Simulation summary

Task: estimate the MGGAC result for Mg3Cd2ZnS6 (P3m1).
Answer: orientationally averaged effective hole mass (harmonic average) 0.729 mₑ

Q: What does r²SCAN give for Pb2SnHf3O9 (P4/mmm)?
A: The orientationally averaged effective hole mass (harmonic average) is 0.504 mₑ.

Task: estimate the GGA-PBEsol result for LuAgOSe (P4/nmm) (remark: doubtful).
Answer: orientationally averaged effective hole mass (harmonic average) 0.333 mₑ

Q: What does MS1 give for Al2PSb (I-42d) (-2.4% uniaxial strain along [100])?
A: The orientationally averaged effective hole mass (harmonic average) is 0.334 mₑ.

Q: What does r²SCAN give for sphalerite-type cadmium selenide ((110) plane strained biaxially by +1.6%)?
A: The orientationally averaged effective hole mass (harmonic average) is 0.232 mₑ, the E_strained − E_unstrained is 3.201 meV/atom and the direction-averaged in-plane stress σ_ip (positive for tension) is 1.243 GPa.
When unstrained CdSe (P63mc) is measured, the hole mass is 0.6 m_e.

Q: What does r²SCAN give for ZrO2 (P42/nmc) (+2.25% shear strain between [100] and [001]) (remark: doubtful)?
A: The orientationally averaged effective hole mass (harmonic average) is 1.539 mₑ.

Task: estimate the vdW-DF result for Rb2ZrClBr5 (I4mm) (remark: doubtful).
Answer: orientationally averaged effective hole mass (harmonic average) 1.382 mₑ

Q: What does HSE06+D3(BJ) give for selenium (P2_1) (remark: doubtful)?
A: The orientationally averaged effective hole mass (harmonic average) is 0.437 mₑ.
In experiments on Se (trigonal, P3121), the hole mass is 1.4 m_e (density-of-states).

Q: What does GLLB-SC give for Zr2N2O (I4/mmm) (+3% biaxial strain in the (100) plane) (remark: doubtful)?
A: The orientationally averaged effective hole mass (harmonic average) is 0.683 mₑ.

Task: estimate the r²SCAN result for Na2AlH5 (P4/mmm) ((110) plane strained biaxially by +2.4%).
Answer: orientationally averaged effective hole mass (harmonic average) 0.946 mₑ, 50th-percentile optical transition energy 7.538 eV, E_strained − E_unstrained 2.173 meV/atom and direction-averaged in-plane stress σ_ip (positive for tension) 1.222 GPa

Task: estimate the r²SCAN result for Ba2Ca2As2O (I4/mmm).
Answer: orientationally averaged effective hole mass (harmonic average) 0.300 mₑ

Q: What does PBEsol+D3(BJ) give for C8H6S2 (P21/c) (-1.5% uniaxial strain along [001])?
A: The orientationally averaged effective hole mass (harmonic average) is 5.458 mₑ.

Task: estimate the rev-vdW-DF2 result for In3GaSe3S (R3m) ([11-20], [0001] shear strain component = +2.4%) (remark: doubtful: the gap is so narrow that the bands may be inverted).
Answer: orientationally averaged effective hole mass (harmonic average) 0.095 mₑ

Q: What does r²SCAN give for Bi2TeO6 (Aea2)?
A: The orientationally averaged effective hole mass (harmonic average) is 2.863 mₑ.

Q: What does MS-PBEl give for SrHOCl (P63mc) (+0.75% biaxial strain in the (11-20) plane) (remark: doubtful)?
A: The orientationally averaged effective hole mass (harmonic average) is 4.775 mₑ.

Q: What does SG4 give for wolframite-type GaTaO4 (P2/c) (+3% biaxial strain in the (001) plane, other dimensions held) (remark: doubtful)?
A: The orientationally averaged effective hole mass (harmonic average) is 2.506 mₑ.

Q: What does TASK give for HfO2 (Pmn21) (+1.12% shear strain between [100] and [010]) (remark: doubtful)?
A: The orientationally averaged effective hole mass (harmonic average) is 3.356 mₑ.

Task: estimate the GGA-PBEsol result for Ca2AgCuS2F2 (P-4m2) (constrained to the Sr2AgCuS2F2 lattice) (remark: doubtful).
Answer: orientationally averaged effective hole mass (harmonic average) 0.820 mₑ

Q: What does r²SCAN give for Nb4Ir4Ga2BiSb (I-4) ([110], [001] shear strain component = +2.25%)?
A: The orientationally averaged effective hole mass (harmonic average) is 0.465 mₑ, the E_strained − E_unstrained is 2.464 meV/atom and the shear stress component is 1.821 GPa.

Task: estimate the optB88-vdW result for BaSrPb4O6 (Amm2).
Answer: orientationally averaged effective hole mass (harmonic average) 0.510 mₑ

Task: estimate the SCAN result for CsHgAlP2 (C2/m) (remark: doubtful).
Answer: orientationally averaged effective hole mass (harmonic average) 0.456 mₑ

Task: estimate the vdW-DF2 result for Sr3CaZn4O8 (Pm) (remark: doubtful).
Answer: orientationally averaged effective hole mass (harmonic average) 1.290 mₑ

Q: What does LAK give for NaGaSTe (Ima2) (pressurized to 4.5 GPa)?
A: The orientationally averaged effective hole mass (harmonic average) is 0.840 mₑ.

Q: What does r²SCAN give for Ga4B3As7 (R3m)?
A: The orientationally averaged effective hole mass (harmonic average) is 0.154 mₑ.